Computed values

We ran DFT-LDA on ZnGeSe₂ [R3m] and found that its calculated band gap is 0.85 eV.
When Cs2WO2S2 [C2/c] (-2.25% biaxial strain in the (001) plane) is calculated with DFT (PBEsol), the volume is 27.6 Å³ per atom.
When Bi₃Sb₂Te [P3̄m1] is calculated with PBEsol+SOC, the density of states within about 0.2 eV of the Fermi level is 0.477 states/eV per atom.
We ran r2SCAN0 on LiScSTe [Cc] and found that its calculated smallest direct gap is 3.707 eV.